Calculated properties

amorphous In-Ga oxide (In:Ga = 2:1), O atom (neighbours Ga at 1.89 Å (which has 5 O), Ga at 1.98 Å (5 O), In at 2.12 Å (5 O)), defect-free, quenched sample 6, 1 eV broadening, energy scale calibrated to ZnO's measured peak by r2SCAN with half a core hole (remark: not checked against measurements; a learned potential made the glass) => peak cross-section of the O K-edge absorption (1st of 2 peaks) 1.16 Mb, peak cross-section of the O K-edge absorption (2nd of 2 peaks) 1.05 Mb
TiTaN2 (space group I41/amd), Cd migration by the vacancy mechanism, an ordered alloy, on N's site, paired with a vacancy of N by PBEsol on r2SCAN geometries (remark: the same calculation in r2SCAN missed its lab check; diffusion in real samples may be far faster) => activation energy of diffusion with equilibrium vacancies (against N2) 4.35 eV
solid Hg(C12H28NP2Se2)2 (C12H28NP2Se2 has SMILES CC(C)P(=[Se])(N=P([Se-])(C(C)C)C(C)C)C(C)C), molecular solid crystallizing in P-1, primitive cell containing 2 formula units by rev-vdW-DF2 => density 1.873 g/cm³
the first transition state in the aqueous cleavage of the Si-O bond of Si(OSiH3)F2-OSiH3 (a cluster model of SiO2) by F⁻, 4 further explicit waters, etchant at 1 mol/L, associative path; at this point: Si-F forms by B3LYP-D4/C-PCM => Si-O distance (bond to the leaving group) 1.610 Å, magnitude of the imaginary frequency 145 cm-1, Si-F distance (forming bond) 2.351 Å, angle between the forming bond and the bond to the leaving group 81 degrees
4H-silicon carbide (space group #186), B_{Si}-Mg_{Si} pair, 4H polytype, charge +1, spin 1, on the quasi-cubic site of Si and the quasi-cubic site of Si, about C1 symmetry, nucleus: C with 3 Si at 1.86 to 1.87 Å and 1 Mg at 2.19 Å, 3.37 Å from the atom with the most spin by r2SCAN on HSE06 geometries => net spin on the atom (in its Voronoi cell) 0.393 electrons
In at the Rh/SiO2 coincidence phase boundary, (111) plane of Rh against the O-terminated (0001) plane of α-quartz SiO2, one impurity atom per 0.81 nm², near-coincidence match of 13:4 surface cells, in-plane rotation 13.9°, misfit accommodated by straining SiO2 -1.5% and -1.5% by r2SCAN (remark: not checked against measurements; an idealized interface, with no sites tried inside the SiO2; the host has moments that may be an artifact; the fracture surfaces are metastable; the bare oxygen-rich face may have a lower form) => free-surface segregation energy from a substitutional site in bulk Rh (negative if bound) (solute on the Rh fracture surface) -2.02 eV
transition state for conversion of WCl5 and PH3 into W(PH2)Cl4 and HCl by homogeneous vapor-phase protonolysis, on the doublet potential energy surface by ωB97X-D3(BJ) => magnitude of the imaginary frequency 703 cm-1, total Hirshfeld charge on the first reactant's atoms -0.12 e, net spin population on the first reactant's atoms 1.01
OH-terminated amorphous InGaZnO4 (6.9 OH nm⁻²), C atom (in a molecule with no bond to the surface; bonded to 3 H and C; one of 4 alike) of intact adsorbed SiH3(NiPr2), 0.86 nm⁻² coverage by r2SCAN ΔSCF on r2SCAN+rVV10 geometries (remark: its lab check passed, but had no case like this; one small patch, and a learned potential made the glass; the surface is metastable, as it has a lower form) => core-level C 1s binding energy (from the vacuum level of the adsorbate-free surface, calibrated to one measured line) 289.68 eV
gas-phase abstraction MoH2(EtCp)2 + H → MoH2(cyclo[C(CH2CH2)CHCHCHCH])(EtCp) + H2 by r2SCAN-D4//ωB97X-D3(BJ) (remark: the same calculation in ωB97M-V missed its lab check on transition metals' reaction enthalpies) => reaction enthalpy at 298 K -24.8 kJ/mol
reaction CH* → C* + H* on Al-terminated γ-TiAl(110) precovered with 15.3 Al per nm², lateral cell area: 1.37 nm² by optB88-vdW//rev-vdW-DF2 (remark: the same calculation in rev-vdW-DF2 missed its lab check on clean surfaces' barriers) => activation barrier from the adsorbed reactant 1.55 eV, reverse activation barrier from the separately adsorbed products 1.79 eV, energy of the transition state less that on the clean surface, both relative to the gas 0.70 eV
cubic SrTiO3 (Pm-3m) with Ta at 6.25% of the Ti positions and a dopant density of 1.0 × 10²¹ /cm³, periodically doped with neutral impurities, r2SCAN cell parameters from before doping, excluding SOC by TASK on r2SCAN geometries (remark: not checked against measurements; forms that distort the whole host were lower) => shift on doping of the lowest level into which the valence band edge splits -0.182 eV, spectral weight of the lowest level into which the valence band edge splits 15 %, shift on doping of the second-lowest level into which the valence band edge splits -0.063 eV, spectral weight of the second-lowest level into which the valence band edge splits 84 %
pristine Mo(110) slab, band of the C-C stretch of CH3 bonded to C (2 modes per cell) at the reacting site after the step ZnEt2 → ZnEt* + Et*, A_cell = 1.1 nm² by PBEsol (remark: the product may have lower forms) => mean length of the stretching bonds 1.517 Å